IrSnS4 (space group P2/m, monoclinic), two-dimensional (2D) nanosheet, 1 ML / optB88-vdW / work function 6.45 eV
TiNi2Sn(110) surface (space group Fm-3m, cubic), 6.4 Å thick / WC / work function 4.19 eV
Tc2P3(100) surface (space group C2/m, monoclinic), 5.1 Å thick / HSE06 / work function 4.97 eV
WCr3 (space group Fm-3m), (110) surface, 8.2 Å film / PBEsol / work function 4.89 eV